First-principles data

scalar-relativistic ωB97M-V run on an isolated pair of neutral V and Ta atoms, lowest electronic state found, relative to the separate atoms (remark: not checked against measurements) finished: interaction potential at an internuclear distance of 0.7 Å = 639.0 eV, interaction potential at an internuclear distance of 0.8 Å = 361.5 eV, interaction potential at an internuclear distance of 0.9 Å = 208.0 eV
r²SCAN run on InGaZnO₄ in a low-density amorphous state at 5.24 g/cm³, Zn atom (bonded to 4 O; to 5 O without the defect; 2.43 Å from the defect) at an O vacancy (charge 0; the missing O was bonded to 1 In, 1 Ga and 2 Zn; nearest metals Ga at 1.5 Å, In at 1.9 Å, Zn at 2.4 Å, Zn at 2.5 Å and Zn at 3.6 Å) (remark: not checked against measurements; a learned potential made the glass; with the core hole its sign may differ) finished: Zn 1s XPS binding energy shift (initial-state approximation) referenced to the mean of all Zn sites in the defect-free film = 0.55 eV, change in the atom's initial-state Zn 1s binding energy on introducing the defect = 0.33 eV
r2SCAN+rVV10 run on initially unpassivated aluminum (111) surface with oxygen adsorbed to an areal density of 14.5 atoms/nm², simulation cell with a 0.83 nm² cross-section parallel to the surface (remark: this method missed its lab check on level shifts) finished: work function Φ = 5.00 eV, work-function difference, modified minus unmodified surface = 0.81 eV
B2GP-PLYP-D3(BJ)//ωB97X-D3(BJ) run on gas-phase dissociative electron attachment e⁻ + La(OMe) → La⁻ + OCH3 (remark: not checked against measurements; an atom's spin-orbit lowering may be too small) finished: thermodynamic threshold energy at 0 K = 4.74 eV
PBEsol + Boltzmann transport with a constant mean free path run on Hf₄CuP in P4/mcc, tetragonal, structure optimized with r2SCAN (remark: the same calculation in r2SCAN missed its lab check) finished: initial slope dρ_H/dB of the ordinary Hall resistivity for B ∥ a at 295 K (negative if electron-like) = 0.044 ×10⁻¹⁰ m³/C, initial slope dρ_H/dB of the ordinary Hall resistivity at 295 K for B ∥ c (negative if electron-like) = 2.16 ×10⁻¹⁰ m³/C, directionally averaged low-field Hall coefficient R0 at T = 295 K = 0.748 ×10⁻¹⁰ m³/C
DLPNO-CCSD(T)/CBS//B3LYP-D4 plus ωB97M-V/SMD solvation run on aqueous-phase rupture of the Si–O linkage by the OH⁻ ion in a silylated oxide or low-permittivity film modeled as the cluster Si(CH₃)₃-OSi(OH)₃, 1 M etchant, 3 more waters treated explicitly, associative channel (remark: this method missed its lab check) finished: Gibbs energy of activation at 25 °C taken as the largest increase from the reactants or any preceding minimum = 86.2 kJ/mol, log10 of the reaction rate per bond in 1/s from the Eyring equation at 25 °C with 1 M etchant = -2.3
HISS + transition-state theory with r2SCAN prefactors run on H interstitial in 5:1:3 (In:Ga:Zn) amorphous In-Ga-Zn oxide (remark: a learned potential made the glass; the activation energy is too high, to judge by measurements) finished: std. dev. over samples of the defect's diffusion activation energy, q = +1, 100–400 °C = 0.17 eV
HSE06 on r2SCAN geometries run on InAs (F-43m) with Si on 3.12% of the As sites (5.6×10²⁰ cm⁻³), periodic array of neutral dopants, at the undoped r2SCAN+rVV10 lattice, no spin-orbit coupling (remark: this method missed its lab check) finished: increase in the optical absorption threshold energy = 0.368 eV, hole optical mass = 0.445 m_e, intraband plasma frequency = 1.31 eV
r2SCAN on r2SCAN+rVV10 geometries run on bare NiSi(010), in the setting Pnma, whose b is the shortest axis, surface Si atom (bonded to 4 Ni, and to O of the adsorbate; 0.1 Å above the adsorbate-free surface's top heavy atom) beside adsorbed atomic O, coverage 0.89 per nm² (remark: the thin slab distorts; the surface is metastable, as it has a lower form; a bond of the surface opens) finished: initial-state Bader charge of Si (no core hole) = 1.13 e, Bader charge on Si in the core-hole state, including the charge of the hole = 0.49 e
optB88-vdW//rev-vdW-DF2 run on the reaction cyclo[C(CHCH2)CHCH(O)CHCHCH]* + O* → cyclo[C(CCH2)CHCH(O)CHCHCH]* + OH* on Mo(111) (remark: not checked against measurements) finished: energy change of the surface reaction, each species adsorbed on its own = 0.68 eV
r²SCAN run on amorphous In-Ga-Zn oxide (In:Ga:Zn = 2:3:1), In atom (bonded to 6 O; 3.88 Å from the defect) at an O vacancy (charge +2; the missing O was bonded to 2 Ga and 1 Zn; nearest metals Zn at 1.6 Å, Ga at 2.4 Å, Ga at 2.7 Å, Zn at 3.5 Å and Ga at 3.5 Å) (remark: such values missed their lab check, which had only other elements; a learned potential made the glass) finished: ¹¹⁵In C_Q = -228 MHz, ηQ = 0.24
ωB97M-V//ωB97X-D3(BJ) run on SiH₂Br + I channel of gas-phase SiH₂BrI dissociation (remark: not checked against measurements) finished: bond dissociation energy at 0 K = 3.10 eV